First-principles data

SnIn₂S (I-42d), -1.5% (001) biaxial strain by hybrid DFT (HSE06) => calculated smallest direct gap 0.354 eV, energy relative to the unstrained cell 2.850 meV/atom, mean in-plane stress, positive in tension -0.946 GPa
Ag2PbSiTe4 (I-42m), on the lattice of Ag2CdSiTe4 by DD-RSH-CAM => calculated smallest direct gap 1.328 eV